First-principles data

When TaTiRu₂Rh₂Co₂ [Pmmm] (1 + 1 superlattice) is calculated with PBEsol, the avg. distance from Ti to its 12 NNs is 2.638 Å.
When W₂TiRuIr₄ [Pmm2] (2 + 2 superlattice) is calculated with PBEsol, the avg. distance from Ti to its 12 NNs is 2.746 Å.